Simulation summary

## c-[CH2CH2CH2CH2CHCH] adsorbed on Mo5Si3(110) with Si termination
optB88-vdW//rev-vdW-DF2 results
remark: the same calculation in rev-vdW-DF2 missed its lab check
adsorption energy (negative if bound): -1.44 eV
formation energy (against CH4(g) and H2(g)): 3.77 eV

## gas-phase reaction CrO2Cl2 + H2O → CrO2Cl(OH) + HCl
transition-state theory on ωB97M(2)//PBE0-D3(BJ) results
remark: not checked against measurements; the barrier from the reactants' complex may be much higher
log10 of the rate per molecule in s⁻¹ under 100 Pa of the co-reactant (200 °C): -5.5
log10 of the rate per molecule in s⁻¹ under 100 Pa of the co-reactant (300 °C): -4.0
log10 of the rate per molecule in s⁻¹ under 100 Pa of the co-reactant (400 °C): -3.0

## β-Ga2O3, carbon–carbon defect pair (C_O–C_O), charge -1, spin 1/2, on the O site with 3 Ga at a mean 1.87 Å and the O site with 3 Ga at a mean 1.87 Å, about C2h symmetry, nucleus: Ga with 5 O at 1.96 to 2.25 Å and 1 C at 1.99 Å, 1.99 Å from the atom with the most spin, mean of 2 alike
r2SCAN on HSE06 geometries results
quadrupole coupling eQVzz/h of ⁶⁹Ga: -48.2 MHz
net spin on the atom (in its Voronoi cell): 0.000 electrons

## fluorine interstitial (F_i) in amorphous In-Zn oxide with In:Zn = 1:2, at a site where it rests at charge -1 as a fluoride ion, with F bonded to In at 2.21 Å, In at 2.26 Å, Zn at 2.28 Å, Fermi level at the conduction band minimum, against ½F2
HSE06 (relaxed in HSE06) results
remark: a learned potential made the glass; not checked against measurements; one site in one model
formation energy (charge -1): -2.82 eV

## an isolated pair of neutral Cd and In atoms, lowest electronic state found, spin-unrestricted
scalar-relativistic r2SCAN results
expectation value of S² (1.4 Å apart): 3.76
expectation value of S² (1.5 Å apart): 3.76
expectation value of S² (1.6 Å apart): 0.76
expectation value of S² (1.8 Å apart): 0.76
expectation value of S² (2 Å apart): 0.76
expectation value of S² (2.2 Å apart): 0.76

## Al(111)/wz-ZnO(0001)/Al(111) heterostructure under short-circuit conditions, 8 cation planes thick, fcc Al strained to fit the film, single domain
r2SCAN+rVV10 results
remark: not checked against measurements; an electrode reconstructed; an interface reacted; sensitive to the k-mesh; carriers spilled into the film in r2SCAN+rVV10, so barriers and fields reflect a pinned band edge, not the interface
electric displacement field in the film's middle: 85.8 μC/cm²

## gas-phase dissociative electron attachment e⁻ + SiH3(tBu) → SiH2(tBu) + H⁻
r2SCAN-D4//ωB97X-D3(BJ) results
remark: not checked against measurements
thermochemical threshold energy at 0 K: 3.06 eV

## TaI3 adsorbed on N-terminated ε-TaN(10-11)
optB88-vdW//rev-vdW-DF2 results
remark: the same calculation in rev-vdW-DF2 missed its lab check; some starts fell apart, so it may be short-lived
adsorption energy (negative if bound): -6.68 eV
formation energy (against Ta(s), HI(g) and H2(g)): -6.54 eV

## Cd3Y (space group Fm-3m), r2SCAN structure
r2SCAN with spin–orbit coupling + Boltzmann transport with a constant mean free path results
remark: the same calculation in r2SCAN missed its lab check
apparent carrier density from the size of the mean Hall coefficient at 295 K: 1.45 ×10²² cm⁻³
Hall mobility at 295 K per nm of mean free path: 2.77 cm²/(V s)

## a single Ru adatom on Cu(100) with Mg in a quarter of its top layer
r2SCAN+rVV10 results
remark: this method missed its lab check on metal adatoms; the adatom is metastable, as it's lower once it enters or rearranges the surface; the added element's arrangement is assumed
adsorption energy from the free atom (negative if bound): -3.907 eV

## the aqueous cleavage of the Ge-Ge bond of GeH3-GeH3 (a cluster model of germanium) by water, 3 further explicit waters, in pure water, direct path with no adduct
ωB97M-V/SMD//B3LYP-D4 results
remark: this method missed its lab check; rough, as its top isn't a saddle; ωB97M-V's barriers for Ge and SiGe are far above those from measured etch rates
gas-phase electronic part of the Gibbs energy barrier at 25 °C: 260.8 kJ/mol
continuum solvation part of the Gibbs energy barrier at 25 °C: -122.8 kJ/mol
zero-point part of the Gibbs energy barrier at 25 °C: -4.9 kJ/mol
thermal enthalpy part of the Gibbs energy barrier at 25 °C: 3.5 kJ/mol
entropic (-TΔS) part of the Gibbs energy barrier at 25 °C: 29.3 kJ/mol

## amorphous phase of Al2O3, reaction Al-O + HBr → Al-Br + H-O of one molecule with one Al-O bond, at one 1.88 Å bond picked for a low transition state, with the attacked Al bonded to 5 O, and the leaving O to 3 Al at angles of 94° and 131° to the bond, before the molecule comes
r2SCAN+rVV10 results
remark: a learned potential made the glass
Bader charge of the attacked Al: 2.51 e
Bader charge of the leaving O: -1.67 e

## dissociative attachment of a free electron to ZnH(SH) (gas phase, products Zn(SH)⁻ and H)
B2GP-PLYP-D3(BJ)//ωB97X-D3(BJ) results
remark: not checked against measurements
thermochemical threshold energy at 0 K: 1.52 eV

## vacancy-compensated 12.5 cation% Al-doped HfO2 in the polar Pca21 structure (3.12% of O sites vacant, dopants grouped on neighbouring cation sites), stress-free, Hf28Al4O62 cell, single domain, axis 1 the long one and 3 along the polarization as counted from fluorite
DFT (r2SCAN) results
remark: not checked against measurements
piezoelectric constant e33: -1.41 C/m²
piezoelectric constant e31: -1.69 C/m²
piezoelectric constant e32: -1.05 C/m²
piezoelectric constant e15: -0.28 C/m²
piezoelectric constant e24: 0.45 C/m²

## cerium-doped Pca2_1 ZrO2 (12.5% of cation sites) with the dopants filling neighbouring cation planes perpendicular to the polar c axis successively, stress-free, Zr28Ce4O64 cell
r2SCAN+rVV10 results
volume per cation site: 34.87 Å³
mean polar displacement of the anions from their fluorite sites: 0.261 Å

## aqueous [Pt(OH)3(H2O)]⁻, square planar, singlet
ωB97M-V/SMD//B3LYP-D4 with no outer waters results
lowest Wiberg bond order from Pt to hydroxide: 0.43
highest Wiberg bond order from Pt to hydroxide: 0.53
Wiberg bond order from Pt to water: 0.26

## wurtzite BeO (space group P63mc), Cl on O's site, charge +1, no free-carrier scattering, 1e20 defects/cm³, averaged over directions
HSE06 (partly with r2SCAN force constants) + T-matrix and Boltzmann transport results
remark: the same calculation in r2SCAN missed its lab check on dopants that give free carriers; the defect's scattering is probably a little low
lattice thermal conductivity at 300 K (with only the defect's force-constant change): 257 W/(m K)

## gaseous MoCl4(NMe2)⁻, triplet, anion of: tetrachloro(dimethylamido)molybdenum
ωB97X-D3(BJ) results
zero-point energy: 2.382 eV

## Hf(OMe)4 adsorbed on bare Cu2O(111), coverage 0.81 per nm², intact
r2SCAN+rVV10 results
net Bader charge on the adsorbate: 0.08 e
vacuum level shift on adsorption: -0.86 eV

## first transition state in the aqueous cleavage of the Si-C bond of Si(CH2SiH3)2F-CH2SiH3 (a cluster model of SiC or SiCO) by F⁻, 3 further explicit waters, etchant at 1 mol/L, associative path; at this point: Si-F forms
ωB97M-V/SMD//B3LYP-D4 results
Si-C Wiberg bond order (bond to the leaving group): 0.82
intrinsic atomic orbital charge on the central Si: 1.59 e
intrinsic atomic orbital charge on the leaving C: -1.08 e
Si-F Wiberg bond order (forming bond): 0.15

## tetragonal (P42/nmc) Hf0.5Zr0.5O2 with Al on 6.25% of the cation sites, compensating vacancies on 1.56% of the O sites and uncompensated vacancies on 1.56% of the O sites, stress-free, one quasi-random Hf15Zr15Al2O62 cell
DFT-LDA results
remark: the same calculation in r2SCAN+rVV10 missed its lab check
energy relative to the polar Pca21 phase: 13.7 meV per formula unit

## the reaction CHC* → C2* + H* on N/Ti-terminated TiN(100)
harmonic transition-state theory on optB88-vdW//rev-vdW-DF2 results
remark: the same calculation in rev-vdW-DF2 missed its lab check on barriers
log10 of the forward rate constant in s⁻¹ (200 °C): -9.2
log10 of the forward rate constant in s⁻¹ (300 °C): -5.5
log10 of the forward rate constant in s⁻¹ (400 °C): -2.8
log10 of the backward rate constant in s⁻¹ (300 °C, per site at unit coverages): 7.5

## amorphous In-Zn oxide (In:Zn = 1:1), Zn atom (bonded to 3 O; to 4 O without the defect; 1.73 Å from the defect) at an O vacancy (charge 0; the missing O was bonded to 1 In and 3 Zn; nearest metals In at 1.7 Å, Zn at 1.7 Å, Zn at 1.7 Å, Zn at 2.6 Å and Zn at 3.3 Å)
LAK on r2SCAN geometries results
remark: such values missed their lab check; a learned potential made the glass
quadrupole coupling C_Q of ⁶⁷Zn: 19.7 MHz

## AsFBr⁺ + Br + 2e⁻ channel in electron ionization of gaseous AsFBr2
B2GP-PLYP-D3(BJ)//ωB97X-D3(BJ) results
remark: not checked against measurements
thermochemical threshold energy at 0 K: 11.30 eV